D019 SnTi<sub>3</sub> (P6<sub>3</sub>/mmc)
functional: r2SCAN
a-axis length: 5.891 Å
cell parameter along the c axis: 4.753 Å
mass per unit volume: 6.099 g/cm³
⟨d<sub>NN</sub>⟩: 2.916 Å
expt.: a = 5.92, c = 4.76 Å (D0_19), density 6 g/cm³

Cu<sub>5</sub>PtCo (R3m)
functional: HSEsol
theoretical E<sub>gap</sub>: 0.00 eV

ordered SnS<sub>0.5</sub>Se<sub>1.5</sub> (P-1)
functional: r2SCAN+D3(BJ)
mean atomic volume: 25.9 Å^3/atom

Hg<sub>3</sub>Mg<sub>3</sub>Se<sub>5</sub>Te (P3m1)
functional: LDA
remark: doubtful: it includes the strain energy of another functional's geometry
E<sub>f</sub>: -0.70 eV/atom